[r2SCAN+U] Ba3Co2RuO9 [Cm], at 300 K: lattice thermal conductivity = 4.1 W/(m K), isotopically pure lattice thermal conductivity = 4.1 W/(m K), lattice thermal conductivity in 100 nm grains = 3.0 W/(m K), lattice thermal diffusivity = 1.7 mm²/s, isochoric heat capacity = 2.50 MJ/(m³ K), heat capacity weighted anharmonic linewidth percent of frequency = 2.0
[r2SCAN+U] NiVO₃ [P-1, No. 2], T/K = 600: lattice thermal conductivity (a) = 6.2 W/(m K), lattice thermal conductivity (b) = 5.6 W/(m K), lattice thermal conductivity (c) = 5.6 W/(m K)
[r2SCAN] GeSi [Pmma, No. 51], T/K = 600: lattice thermal conductivity = 31 W/(m K), isotopically pure lattice thermal conductivity = 33 W/(m K), lattice thermal conductivity in 100 nm grains = 13 W/(m K), lattice thermal diffusivity = 16 mm²/s, isochoric heat capacity = 1.86 MJ/(m³ K), heat capacity weighted anharmonic linewidth percent of frequency = 0.83
[r2SCAN] MoMn2P12 [C2/c], at 600 K: lattice thermal conductivity = 13 W/(m K), isotopically pure lattice thermal conductivity = 14 W/(m K), lattice thermal conductivity in 100 nm grains = 9.0 W/(m K), lattice thermal diffusivity = 5.0 mm²/s, isochoric heat capacity = 2.70 MJ/(m³ K), heat capacity weighted anharmonic linewidth percent of frequency = 0.56